Calculated properties

Task: estimate the r²SCAN+rVV10 result for the band of the antisymmetric C-H stretch of CH3 bonded to two Rh (one mode per cell) at the reacting site before the step Me* + H* → CH4 (earlier: CH4 dissociates at a bond to H) on bare Rh(111) (1.0 nm² cell).
Answer: mean bond length ⟨r⟩ of the stretching bonds 1.095 angstrom and Cartesian interatomic force constant along the bond 29.8 eV/Å²

Task: estimate the r²SCAN+rVV10 result for the band of the Mo-O stretch of O bonded to C and three Mo (mixed with the skeletal bend at Mo bonded to 10 Mo and O; the lower in wavenumber of 2 such; one mode per cell) at the reacting site before the step OMe* → O* + CH3* (earlier: OMe is adsorbed alone) on bare Mo(110) (1.1 nm² cell).
Answer: mean bond length ⟨r⟩ of the stretching bonds 2.209 angstrom, Cartesian interatomic force constant along the bond 4.3 eV/Å² and portion of the band attributable to the stated motion 48 %

Q: What does rev-vdW-DF2 give for the band of the C-O stretch of CO bonded to Ni and Ru (2 modes per cell) at the reacting site after the step Ni(CO)4 → Ni(CO)3* + CO* on bare (0001)-oriented Ru (1.0 nm² cell) (remark: the product may have lower forms)?
A: The mean bond length ⟨r⟩ of the stretching bonds is 1.175 angstrom.

Q: What does r²SCAN+rVV10 give for the band of the Si-O stretch of OH bonded to Si (mixed with the bend of OH bonded to Si; motion of the slab's own bonds; 5 modes per cell) at the reacting site after the step Ta-O-H* + HfCl4 → Ta-O-HfCl3* + HCl (earlier: TaCl5 binds at O-H and loses Cl as HCl, then H2O replaces the grafted group's Cl with OH, releasing HCl (four times)) on OH-terminated α-cristobalite SiO$_{2}$(101) with 4.9 single Si-OH groups per nm² (1.6 nm² cell) (remark: the product may have lower forms)?
A: The mean bond length ⟨r⟩ of the stretching bonds is 1.620 angstrom, the Cartesian interatomic force constant along the bond is 27.9 eV/Å² and the portion of the band attributable to the stated motion is 56 %.

Q: What does r²SCAN+rVV10 give for the band of the symmetric Hf-C stretch of CH bonded to two C and Hf (one mode per cell) at the reacting site after the step HfCp(NMe2)3 → Hf(C5H5)(NMe2)2* + NMe2* on Si(100)-p(2×2) (clean, buckled dimers) (1.2 nm² cell) (remark: the product may have lower forms)?
A: The mean bond length ⟨r⟩ of the stretching bonds is 2.454 angstrom, the Cartesian interatomic force constant along the bond is 3.8 eV/Å² and the portion of the band attributable to the stated motion is 59 %.

Q: What does r²SCAN+rVV10 give for the band of the Hf-O stretch of O bonded to Hf and Mo (mixed with the antisymmetric Hf-O stretch of OH bonded to two Hf; one mode per cell) at the reacting site after the step O-H* + MoO2Cl2 → O-MoO2Cl* + HCl on hydroxylated monoclinic HfO$_{2}$(001) (bridging OH density 7.6 nm⁻²) (1.1 nm² cell) (remark: the product may have lower forms)?
A: The mean bond length ⟨r⟩ of the stretching bonds is 2.277 angstrom and the Cartesian interatomic force constant along the bond is 0.8 eV/Å².

Q: What does rev-vdW-DF2 give for the band of the symmetric Ir-N stretch of N bonded to two C and two Ir (mixed with the torsion of CH3 bonded to N; motion of the slab's own bonds; one mode per cell) at the reacting site after the step SiMe3* → SiMe2* + Me* (earlier: SiMe3(NMe2) dissociates at its bond to NMe2) on bare (111)-oriented Ir (1.0 nm² cell) (remark: the product may have lower forms)?
A: The mean bond length ⟨r⟩ of the stretching bonds is 2.140 angstrom.

Q: What does r²SCAN+rVV10 give for the band of the antisymmetric C-H stretch of CH2 bonded to C and Si (one mode per cell) at the reacting site after the step N-H* + Si(nPr)(OMe)3 → N-Si(nPr)(OMe)2* + MeOH on β-Si$_{3}$N$_{4}$(0001) functionalized with NH$_{2}$ at 6.0/nm² and NH at 6.0/nm² (1.5 nm² cell) (remark: the product may have lower forms)?
A: The mean bond length ⟨r⟩ of the stretching bonds is 1.100 angstrom and the Cartesian interatomic force constant along the bond is 28.4 eV/Å².

Q: What does DFT-PBEsol give for the band of the antisymmetric Ti-O stretch of OH bonded to three Ti (2 modes per cell) at the reacting site before the step O-H* + SiMe3(NMe2) → O-SiMe3* + HNMe2 on TiN(111), with a full layer of O in the places of the next N, and H on one O in three (0.9 nm² cell) (remark: an idealized termination)?
A: The mean bond length ⟨r⟩ of the stretching bonds is 2.129 angstrom.

Q: What does r²SCAN+rVV10 give for the band of the Al-O stretch of O bonded to Al and Mo (mixed with the Mo-O stretch of O bonded to Al and Mo; one mode per cell) at the reacting site after the step MoO2Cl2 → MoO2Cl* + Cl* on bare AlN(10-10) (0.9 nm² cell) (remark: the product may have lower forms)?
A: The mean bond length ⟨r⟩ of the stretching bonds is 1.758 angstrom, the Cartesian interatomic force constant along the bond is 14.5 eV/Å² and the portion of the band attributable to the stated motion is 51 %.

Q: What does rev-vdW-DF2 give for the band of the Hf-Cl stretch of Cl bonded to Hf (one mode per cell) at the reacting site after the step HfCl4 → HfCl3* + Cl* on uncovered InP(110) (1.5 nm² cell) (remark: the product may have lower forms)?
A: The mean bond length ⟨r⟩ of the stretching bonds is 2.296 angstrom.

Task: estimate the r²SCAN+rVV10 result for the band of the O-H stretch of hydrogen-bonded OH bonded to Si (the highest in wavenumber of 3 such; 3 modes per cell) at the reacting site after the step O-H* + HfCl4 → O-HfCl3* + HCl on 4H-SiC(0001) surface with each topmost Si atom terminated by one OH group (1.0 nm² cell) (remark: an idealized termination; the product may have lower forms).
Answer: mean bond length ⟨r⟩ of the stretching bonds 0.970 angstrom, Cartesian interatomic force constant along the bond 45.8 eV/Å² and H-bond contact distance between H and O 2.15 angstrom

Q: What does rev-vdW-DF2 give for the band of the Hf-O stretch of O bonded to Al and Hf (mixed with the antisymmetric Al-O stretch of O bonded to three Al and Hf; Al-O stretch of O bonded to three Al and Hf; one mode per cell) at the reacting site after the step HfCl3* → HfCl2* + Cl* (earlier: HfCl4 dissociates at its bond to Cl) on adsorbate-free α-Al$_{2}$O$_{3}$(0001) (1.4 nm² cell) (remark: other bonds also changed, which the equation doesn't show; the product may have lower forms)?
A: The mean bond length ⟨r⟩ of the stretching bonds is 1.927 angstrom.

Task: estimate the rev-vdW-DF2 result for the band of the Ga-F stretch of F bonded to Ga and W (mixed with the Zn-O stretch of OH bonded to two Zn; one mode per cell) at the reacting site after the step O-H* + WF6 → O-WF5* + HF on amorphous InGaZnO4 with 6.9 OH per nm² (1.2 nm² cell) (remark: one small patch, and a learned potential made the glass; the product may have lower forms).
Answer: mean bond length ⟨r⟩ of the stretching bonds 1.968 angstrom

Task: estimate the r²SCAN+rVV10 result for the band of the Si-O stretch of OH bonded to Si (mixed with the bend of OH bonded to Si; motion of the slab's own bonds; the lower in wavenumber of 2 such; 2 modes per cell) at the reacting site before the step O-H* + Hf(NMe2)4 → O-Hf(NMe2)3* + HNMe2 on Si0.5Ge0.5(100), with OH on each dimer's Si and H on its Ge, on alternate sides of the row (1.2 nm² cell) (remark: one random arrangement of the alloy).
Answer: mean bond length ⟨r⟩ of the stretching bonds 1.660 angstrom, Cartesian interatomic force constant along the bond 24.4 eV/Å² and portion of the band attributable to the stated motion 56 %

Task: estimate the DFT-PBEsol result for the band of the antisymmetric Ge-H stretch of GeH3 bonded to Ge (4 modes per cell) at the reacting site after the step Ge2H6(g) → GeH3* + GeH3* (at the two atoms of one dimer (bare Ge and bare Ge)) on otherwise H-covered Ge(001)-2×1 (2.6 nm² cell) (remark: the product may have lower forms).
Answer: mean bond length ⟨r⟩ of the stretching bonds 1.537 angstrom